Computed values

Formula & Symmetry & Case & Method & Calculated smallest direct gap [eV] \\
\hline
MgCdZn2S4 & Cm & - & DFT (PBEsol) & 1.926 \\
Cs4HFBr2 & Cmmm, no. 65 & -3.6% biaxial strain in the (010) plane & PW91 & 3.596 \\